Simulation summary

rev-vdW-DF2 run on NbCl5 adsorbed on H-precovered (9.8 nm⁻²) Si-terminated NbSi2(10-12), in-plane cell area 1.53 nm² (remark: this method missed its lab check on clean surfaces; the surface itself rearranges; the layer rearranges into a higher form than its reference, and a lower one may exist; it may split as it lands) finished: change in adsorption energy relative to the clean surface (positive = weaker binding) = 1.06 eV
RPBE//rev-vdW-DF2 run on (CH3)3CNH2 adsorbed on Ru(0001) precovered with 0.6 cymene per nm², 1.59 nm² cell, cymene: p-cymene (remark: the same calculation in rev-vdW-DF2 missed its lab check on clean surfaces; the clean surface's cell may differ in width) finished: change in adsorption energy relative to the clean surface (positive = weaker binding) = 0.22 eV
r2SCAN+rVV10//rev-vdW-DF2 run on SiCl4 on CoSi2(111), Si-terminated, precovered with iPr-amd (1.3 nm⁻²), 1.49 nm² cell, iPr-amd: N,N'-diisopropylacetamidinate (remark: the same calculation in rev-vdW-DF2 missed its lab check on clean surfaces; the clean surface's cell may differ in width) finished: change in adsorption energy relative to the clean surface (positive = weaker binding) = -0.05 eV
optB88-vdW//rev-vdW-DF2 run on HCO* on hfac-precovered Ir(111) (1.9 hfac/nm²), 1.61 nm² cell, hfac: hexafluoroacetylacetonate (remark: the same calculation in rev-vdW-DF2 missed its lab check on clean surfaces; the clean surface's cell may differ in width) finished: change in adsorption energy relative to the clean surface (positive = weaker binding) = 0.04 eV
RPBE//rev-vdW-DF2 run on Mo(CO)6 on silicon-terminated tetragonal MoSi2(112) with a pre-existing CH3 coverage of 4.8 per nm², in-plane cell area 1.65 nm² (remark: the same calculation in rev-vdW-DF2 missed its lab check on clean surfaces; an adsorbed state may be short-lived; it binds differently on the clean surface) finished: change in adsorption energy relative to the clean surface (positive = weaker binding) = -0.79 eV
rev-vdW-DF2 run on SiH4 adsorbed on I-precovered (5.9 nm⁻²) Si-terminated Mo3Si(110), in-plane cell area 1.35 nm² (remark: this method missed its lab check on clean surfaces; it binds differently on the clean surface) finished: change in adsorption energy relative to the clean surface (positive = weaker binding) = 1.24 eV
optB88-vdW//rev-vdW-DF2 run on CHOH adsorbed on (CH3)3CN-precovered Mo(110) with 2.9 (CH3)3CN per nm², in-plane cell area 1.75 nm² (remark: the same calculation in rev-vdW-DF2 missed its lab check on clean surfaces; an adsorbed state may be short-lived; the clean surface's cell may differ in width) finished: change in adsorption energy relative to the clean surface (positive = weaker binding) = 0.19 eV
rev-vdW-DF2 run on AlH(CH3)2/Al3Ta(110) (Al termination, CH3O precoverage 8.6 nm⁻²), in-plane cell area 1.4 nm² (remark: this method missed its lab check on clean surfaces; the surface itself rearranges; the layer rearranges into a higher form than its reference, and a lower one may exist; an adsorbed state may be short-lived; the layer has a lower arrangement that the search missed; it binds differently on the clean surface) finished: change in adsorption energy relative to the clean surface (positive = weaker binding) = 1.15 eV
optB88-vdW//rev-vdW-DF2 run on SiH3* on hfac-precovered Rh(211) (1.7 hfac/nm²), 1.78 nm² cell, hfac: hexafluoroacetylacetonate (remark: the same calculation in rev-vdW-DF2 missed its lab check on clean surfaces; an adsorbed state may be short-lived; a bond is so stretched that an adsorbate may be little more than its pieces; the layer has a lower arrangement that the search missed; the search may have missed a lower arrangement of the layer; the clean surface's cell may differ in width) finished: change in adsorption energy relative to the clean surface (positive = weaker binding) = 0.03 eV
RPBE//rev-vdW-DF2 run on SiH2Cl2 adsorbate on a tetragonal WSi2(112) slab with Si termination and a pre-existing W adlayer of 18.5 atoms nm⁻², in-plane cell area 1.24 nm² (remark: the same calculation in rev-vdW-DF2 missed its lab check on clean surfaces; the surface itself rearranges; an adsorbed state may be short-lived; it may split as it lands; the layer is metastable; it binds differently on the clean surface) finished: change in adsorption energy relative to the clean surface (positive = weaker binding) = -2.99 eV
optB88-vdW//rev-vdW-DF2 run on Ni(CH2CHCH2)Cp adsorbed on Ni/Si-terminated NiSi(111) precovered with 7.8 Ni per nm², in-plane cell area 1.16 nm² (remark: the same calculation in rev-vdW-DF2 missed its lab check on clean surfaces; it binds differently on the clean surface) finished: change in adsorption energy relative to the clean surface (positive = weaker binding) = -1.50 eV
optB88-vdW//rev-vdW-DF2 run on IrF6/IrAl(110) adsorption system (Al/Ir-terminated, precovered with 15.6 Ir atoms nm⁻²), in-plane cell area 1.02 nm² (remark: the same calculation in rev-vdW-DF2 missed its lab check on clean surfaces; the surface itself rearranges; an adsorbed state may be short-lived; it may split as it lands) finished: change in adsorption energy relative to the clean surface (positive = weaker binding) = 1.97 eV
r2SCAN+rVV10//rev-vdW-DF2 run on SiCl4 adsorbed on Si-terminated C54-TiSi2(111) precovered with 3.3 (Cp) per nm², in-plane cell area 1.82 nm² (remark: the same calculation in rev-vdW-DF2 missed its lab check on clean surfaces; the clean surface's cell may differ in width) finished: change in adsorption energy relative to the clean surface (positive = weaker binding) = -0.05 eV